the reaction RhCl(PF3)2(g) + 1/4 CH3OH(g) + 1/8 O2(g) → Rh(s) + 2 PF3(g) + 1/4 CO2(g) + HCl(g) by CCSD(T) with measured sublimation enthalpies -> ΔH_r at 298 K -0.80 eV
the reaction Ru(CH2CHCHCH2)(PhEt)(g) + H2(g) → Ru(s) + PhEt(g) + 2 C2H4(g), PhEt: ethylbenzene by ωB97M(2) with measured sublimation enthalpies (remark: the same calculation in ωB97M-V missed its lab check) -> ΔH_r at 298 K -0.26 eV
the reaction MoO2Cl2(g) + 2/3 NH3(g) → Mo(s) + 1/3 N2(g) + O2(g) + 2 HCl(g) by ωB97M-V with measured sublimation enthalpies (remark: this method missed its lab check) -> ΔH_r at 298 K 4.13 eV